DFT results

Within r²SCAN+rVV10 with HSE06 band edges, the tetragonal RbAlF<sub>4</sub>(100)/tetragonal LuVO<sub>4</sub>(110) heterojunction is found to have a valence offset (film less substrate) of -2.06 eV and a conduction offset (film less substrate) of 3.18 eV.